First-principles data

| crystal | case | functional | remark | result |
|---|---|---|---|---|
| OH_ads → H_ads + O_ads on O-precovered Rh(211), with 7.5 × 10^14 O atoms/cm² already on the surface | slab cell with a surface area of 1.07 nm² | rev-vdW-DF2 | this method missed its lab check on clean surfaces' barriers | activation barrier relative to the adsorbed reactant 1.22 eV; reverse activation energy relative to the separately adsorbed products 0.35 eV; change in transition-state energy from the clean surface, with both energies relative to the gas 0.78 eV |
| the reaction CHCHCHCHC* → CHCHC* + C2H2* on Mo(321) | - | rev-vdW-DF2 | this method missed its lab check | activation barrier relative to the adsorbed reactant 0.79 eV |